We ran HSE06-D3//r2SCAN+rVV10 on the O2 adsorption complex on OH-covered amorphous HfO2, with 6.7 OH groups/nm² (molecularly adsorbed at 0.84 per nm²) (remark: not checked against measurements; one small patch, and a learned potential made the glass) and found that its E_slab+ads − E_slab − E_ads,free is -0.21 eV.